First-principles data

With r²SCAN, we obtain for Ir$_{8}$Ge (I4/mmm, no. 139) (+2% biaxial strain in the (110) plane) a lattice constant a of 8.143 Å, a lattice constant c of 3.967 Å, a density of 20.35 g/cm³, a mean distance to the nearest neighbour of 2.667 Å, a shortest distance from Ge to its first shell of neighbours of 2.678 Å and a longest distance from Ge to its first shell of neighbours of 2.864 Å.
With PBEsol+SOC, we obtain for ScZr2Au3Al3 (Amm2) a formation energy of -0.8 eV per atom.
Calculations on SiSn (P4122) (+1.8% shear strain between [100] and [001]) with HSE12s yield a calculated band gap of 0.3 eV.
With PBEsol+D3, we obtain for C8H14O4 (P1) (at 2 GPa) a calculated band gap of 4.9 eV.
Calculations on Sr2HfPtO6 (C2/m) with MACE-MPA-0 (machine-learned potential) (remark: without LO-TO splitting) yield a highest zone-center phonon of 713 cm⁻¹.
With HSE, we obtain for Ag$_{6}$SeO$_{6}$ (R$\bar{3}$, no. 148) (+2% biaxial strain in the (11-20) plane) a volume of 14 Å³ per atom.
With SevenNet-l3i5 (machine-learned potential), we obtain for Zr2Si (I4/mcm) a formation energy of -0.8 eV per atom. In experiments on it, the formation enthalpy is -209.2 kJ/mol.
With r²SCAN, we obtain for RbKPb$_{2}$As$_{2}$ (P3m1, no. 156) a hole mass (harmonic mean over directions) of 0.412 m_e.